* α-cristobalite SiO2(101) surface with 4.9 single silanols/nm², etch step (*O)SiF2(CH3) + HCl(g) → *OH + SiClF2(CH3)(g) (HCl breaking the last Si-O back bond), simulation box with 1.63 nm² in-plane area: HSE06-D3(BJ)//r²SCAN+rVV10 with a CCSD(T) cluster correction (remark: not checked against measurements) adsorption energy of the pre-reaction complex (negative if exothermic) -0.34 eV, overall reaction energy (isolated reactants to isolated products) 0.62 eV, ΔE_rxn from isolated reactants to adsorbed products (before desorption) 0.25 eV, desorption energy of the gas-phase product 0.37 eV
* oxidation of SiF3-Si(SiH3)(GeH3)2 (a cluster analogue of SiGe) at its Si-Si linkage by H2O2 in aqueous media, 3 additional explicit water molecules, 1 M etchant, stepwise oxidation: LC-ωPBE-D3(BJ)/SMD//B3LYP-D4 (remark: this method missed its lab check) largest free energy barrier at 25 °C measured from the reactants or any preceding minimum 85.3 kJ mol⁻¹, base-10 logarithm of the per-bond Eyring rate in s⁻¹ at 25 °C and an etchant concentration of 1 mol L⁻¹ -2.2
* anatase-phase TiO2(001) slab, originally clean, partially S-exchanged (3.1 O per nm² replaced), periodic surface cell, 1.28 nm² in area: rev-vdW-DF2//r²SCAN+rVV10 (remark: the starting surface has a lower form) ΔE_vac vs. the unmodified surface (referenced to the potential deep in the slab) 0.98 eV
* vacant Ga site near the interface of pseudomorphic Al0.25Ga0.75N on GaN(0001), 1.0 Å into the GaN from interface 1 (Ga-face (0001) GaN against Al0.25Ga0.75N), site bonded to 4 N: HSE06 (remark: one site in one model; a metastable level; the defect moves or rebonds away from this site; a broken-symmetry spin state; this method missed its lab check; includes rebonding) defect transition level above the valence band of GaN for charge +2 → +1, without lattice relaxation after the transition 2.02 eV, E_rel (q: +2 → +1, after the vertical transition) 1.15 eV, configuration-coordinate difference ΔQ between the +2 and +1 charge states 11.8 amu^½ Å
* adsorbed CH3O on the (100) surface of rhodium, slab area 1.16 × 10⁻¹⁴ cm² per cell: RPBE//rev-vdW-DF2 (remark: the surface itself rearranges; at best metastable in rev-vdW-DF2; a forced packing, past saturation) adlayer energy of formation normalized per adsorbate, 12.0 adsorbates per nm², reference gases CH4, H2O and H2 2.79 eV
* Zn(C2H5)2* → Zn(C2H5)* + C2H5* on Ru(0001) precovered with 9.8 O atoms/nm², slab area 1.02 × 10⁻¹⁴ cm² per cell: harmonic transition-state theory on RPBE//rev-vdW-DF2 (remark: any barrier to entering the layer is left out; may be too fast, as any rise to the separated fragments isn't counted) decadic logarithm of the reactive sticking coefficient at 300 °C in the absence of blocking by the layer -7.5
* wurtzite GaN [P63mc], Ca on Ga's site next to P on N's site, net spin 0 μB at charge +3 and 1 μB at charge +2, in a metastable form at charge +2: HISS (remark: it has rearranged away from the named sites; one charge is never the lowest (negative U); the same atoms are lower as another defect; a lower electronic state was found; one vibration describes it poorly; such values missed their lab check) Huang–Rhys factor in charge state +3, starting from the geometry of charge state +2 46, ħω_eff, charge state q = +3, along the +3/+2 configuration coordinate 43 meV, Huang–Rhys factor in charge state +2, starting from the geometry of charge state +3 59, ħω_eff, charge state q = +2, along the +3/+2 configuration coordinate 38 meV
* InGaZnO4:Zr (R3m) at a doping concentration of 4.9×10²⁰ cm⁻³ (4% of Zn replaced), Ga and Zn on separate crystal planes, periodically arranged neutral dopants, cell fixed to the undoped r2SCAN one, spin-orbit interaction omitted: r²SCAN (remark: the same calculation in HSE06 missed its lab check) calculated band gap change of the undoped host at the same electron concentration in a jellium background -0.002 eV, optical band gap widening (undoped host, same electron concentration, jellium background) 1.145 eV, m*_opt (undoped host + jellium, same electron concentration) 0.413 m₀, unscreened ω_p of the jellium-compensated pristine host at equal electron concentration 1.81 eV
* interstitial F near the interface of amorphous Al2O3 on amorphous InGaZn4O7, 0.3 Å into the amorphous Al2O3 from interface 1, bonded to 2 Al at charge +3, bonded to 1 Al + 1 Zn at charge -1: HISS (remark: one site in one model; shallow levels aren't counted; includes a wider rearrangement of the stack; a charge that is stable in HSE06 wasn't tried in r2SCAN; the defect moves or rebonds away from this site; its depth differs with its charge) q(E_F = E_VBM), a-InGaZn4O7 3 e, stable charge state with the Fermi level at the conduction band minimum of a-InGaZn4O7 -1 e
* adsorbate-free In0.5Ga0.5As(110), etch step (*As)2(*AsBr)InBr → the surface without it + InBr(g) (InBr leaving; once the site has reacted with 1 Br2), periodic surface cell, 1.46 nm² in area: rev-vdW-DF2//r²SCAN+rVV10 (remark: not checked against measurements; the alloy is an ordered stand-in) reaction energy with the separated products as the final state 1.95 eV, E_des of the gaseous product 0.93 eV
* bilayer of GaSe-type GaInS2 (S-Ga-In-S from the bottom) on ZrS2 in AbC AbbA stacking, atomic planes listed from the bottom, A/B/C for anions, layers strained to share one in-plane unit cell: rev-vdW-DF2 (remark: not checked against measurements) van der Waals gap (distance between facing atomic planes) 2.960 Å, electrostatic potential step Δφ across the slab (vacuum above minus below) -351.5 mV, rigid-layer shear mode frequency 19.3 cm⁻¹, rigid-layer compressional mode frequency 34.2 cm⁻¹
* InP (F-43m) with Mn on 3.12% of the In sites (6.1×10²⁰ cm⁻³), periodic array of neutral dopants, at the undoped r2SCAN+rVV10 lattice, site symmetry -43m, no spin-orbit coupling: TASK on r²SCAN geometries (remark: not checked against measurements) ε̄_d(min) − E_V of the Mn d level in the conduction band, minority spin 2.75 eV, minority-spin Mn d resonant band minimum in the conduction band relative to the VBM 2.52 eV, top of the minority-spin Mn d level in the conduction band above the valence band edge 3.47 eV, occupancy of the minority-spin Mn d level in the conduction band 0.0 %, localisation on Mn of the minority-spin Mn d level resonant in the conduction band 46 %